First-principles data

Within r²SCAN, CsCl-structured RuSi(110) on both sides of 6.7 F atoms per square nanometre (from bottom to top, no twist between close-packed directions) (remark: an idealized interface; a lower structure may exist) is found to have an electrons lost per unit area by the F (Bader analysis, negative if gained) of -5.9 e/nm². the C2/m CuAl(010) homojunction with an interfacial fluorine coverage of 7.4 atoms/nm² (from bottom to top, no twist between close-packed directions) was studied in r²SCAN (remark: an idealized interface; a lower structure may exist), where its electrons lost per unit area by the F (Bader analysis, negative if gained) equals -7.4 e/nm². Within r²SCAN, the C54 TiSi2(001) homojunction with 3.4 F at./nm² at the interface (stack given bottom-up, no twist between close-packed rows, shortest axis a, longest axis c) (remark: an idealized interface) is found to have an electrons lost per unit area by the F (Bader analysis, negative if gained) of -2.6 e/nm².